Simulation summary

Calculations on Zn4Zr5Hf in P4/mmm with linear response in r2SCAN yield an electron-phonon coupling parameter λel-ph of 0.64. Calculations on Cu15Ca2Li2 in R-3m with r²SCAN yield a bulk modulus K of 104 GPa. Calculations on LaPd2In2 in P21/m with r²SCAN yield an E_f of -0.77 eV atom⁻¹. Calculations on the (331) Ti2Sc2O7 surface in Fd-3m with r²SCAN (remark: perhaps lowered by a distortion) yield an E_surf of 0.97 J/m2. With r²SCAN, we obtain for Hg5Se4S in R3m a modulus of elasticity in shear of 14 GPa and a Young's modulus of 38 GPa. With r²SCAN, we obtain for Zr4CN3 in R-3m a vF (rms) of 8.68 10⁵ m/s, a ħω_p,a of 7.17 eV, a plasma frequency ωp along b of 7.17 eV and an ωp,c of 5.97 eV. Calculations on Rh2InSi in Pmmn with r²SCAN yield a bulk modulus K of 156 GPa. With Boltzmann equation in the hybrid HSE06, we obtain for Ni3LiO4 in C2/m a wave-like tunneling fraction of κL at 300 K from the Boltzmann transport equation with HSE06 of 6.98 % and a mean relative phonon linewidth at 300 K (BTE, HSE06) of 2.20 %. With r²SCAN, we obtain for NbIrGe in Pnma a ratio of the second-largest to the largest principal plasma energy of 0.95, a flat-surface absorptance averaged over the solar spectrum of 44 %, a luminous transmittance in daylight (10 nm film) of 17 %, a plasmonic figure of merit −ε′/ε″ at 633 nm of 0.00, a power reflection coefficient at 633 nm of 55 % and a difference in reflectivity between polarization directions at a wavelength of 633 nm of 8 points. With r²SCAN, we obtain for IrNa4O4 in I4/m (remark: without scattering by spins) a lattice contribution to the thermal conductivity along a at 300 K (Boltzmann transport, r2SCAN functional) of 4.83 W/m·K, a κ_lat,b (300 K, BTE, r2SCAN) of 4.83 W/m·K, a lattice thermal conductivity along the c axis at 300 K (BTE, r2SCAN) of 4.16 W/m·K, a κL (avg., isotopically pure, 300 K, r2SCAN-BTE) of 4.61 W/m·K and a maximum directional lattice thermal conductivity at 300 K from the Boltzmann transport equation with r2SCAN of 4.83 W/m·K. With r2SCAN+U, we obtain for NiCeTeO6 in P42nm a modulus of elasticity in shear of 57 GPa and a Young's modulus of 153 GPa. Calculations on Ba8P5Br in I-4 (temperature: 300, mass of: Br, mass: 16.0) with Boltzmann equation in r2SCAN+rVV10, with Br's mass set to 16 yield a coherence fraction κC/(κP + κC) at 300 K from r2SCAN BTE calculations with one element's mass modified of 11.87 %, a r2SCAN BTE 4ph share of heat-carrying phonon scattering at T = 300 K with mass substitution on one element of 8.4 %, a Λ50 at 300 K (phonon BTE, r2SCAN, mass of one element changed) of 32.7 nm, a BTE-calculated LTC along the a axis at 300 K using r2SCAN with one element assigned a different mass of 1.34 W/m·K, a r2SCAN lattice thermal conductivity κ_lat in the b direction at 300 K from the Boltzmann transport equation with one element's mass altered of 1.34 W/m·K and a κph ∥ c (300 K, phonon BTE, DFT-r2SCAN, modified mass for one element) of 1.44 W/m·K.